DFT results

Task: estimate the r2SCAN+rVV10 result for the band of the bend of SiH bonded to three Si (4 modes per cell) at the reacting site before the step Si-H* + HfBr4 → Si-HfBr3* + HBr on H-passivated Si(100)-2×1 surface made up of H–Si–Si–H dimers (1.2 nm² cell) (remark: not checked against measurements).
Answer: infrared intensity (per cell, field normal to the surface) 0.5 km/mol

Q: What does LAK ΔSCF on r2SCAN geometries give for the O atom (of those within 4 Å) whose 1s level changes most at an O vacancy holding one H (charge +1) in amorphous In-Ga mixed oxide with a molar In-to-Ga ratio of 1:1 (remark: not checked against measurements; a learned potential made the glass; without the cell's charged background, about 0.2 eV higher per unit of positive charge; some sites aren't minima in HSE06; some sites include a lasting rearrangement of the glass)?
A: The core-level O 1s binding-energy shift (relative to its element's mean in the defect-free film, mean over 24 sites) is 0.23 eV, the core-level O 1s binding-energy shift (relative to its element's mean in the defect-free film, lowest of 24 sites) is -0.62 eV, the core-level O 1s binding-energy shift (relative to its element's mean in the defect-free film, highest of 24 sites) is 1.34 eV, the core-level O 1s binding-energy shift (relative to its element's mean in the defect-free film, mean over the 4 sites where it's bonded to 3 Ga) is 0.57 eV, the core-level O 1s binding-energy shift (relative to its element's mean in the defect-free film, mean over the 5 sites where it's bonded to 2 In and 1 Ga) is 0.17 eV and the core-level O 1s binding-energy shift (relative to its element's mean in the defect-free film, mean over the 4 sites where it's bonded to 2 In and 2 Ga) is 0.23 eV.